DFT results

Al in Fm-3m, F-N pair (F off-centre on a vacant Al site and interstitial N), 108-site supercell, 3.16 Å apart, sharing no host neighbours, F beside 3 Al, N beside 3 Al / r²SCAN / change in the relaxation volume on pairing: -2.0 Å³ / largest displacement of a host atom: 0.15 Å / Bader charge of F: -1.04 e / shortest F-Al distance: 1.94 Å / displacement of F off the lattice site: 1.53 Å / Bader charge of N: -2.25 e